First-principles data

(11-20) rhombohedral Cr2GaN surface in R3m, No. 160, 4.2-Å-thick slab / GAM (remark: doubtful: the cells may be in different spin or electronic states, so their differences needn't come from the stated change) / WF: 4.2 eV
Sb4Se3Te3, Sn substituting for Sb (site 1 of 4) in a sheet, 25% Sn / r2SCAN (remark: doubtful) / WF: 5.1 eV
(010) monoclinic Ca3Ge4Ir2 surface in C2/m, No. 12, 8.6-Å-thick slab / PBEsol / WF: 4.0 eV
(10-10) hexagonal AuPt surface in P63/mmc, No. 194, 7.3-Å-thick slab / HISS (remark: doubtful) / WF: 5.7 eV
MnFe2CoPt2 in P4mm, (110) surface, 3.7 Å film / PBEsol / WF: 4.9 eV
(111) cubic In2OTi6 surface in Fm-3m, No. 225, 4.8-Å-thick slab / PBEsol / WF: 4.6 eV
WRu4Al3 in I4/mmm, (100) surface, 8.5 Å film / PBEsol / WF: 5.0 eV
(010) orthorhombic MoPRh surface in Pnma, No. 62, 7.8-Å-thick slab / HISS / WF: 4.8 eV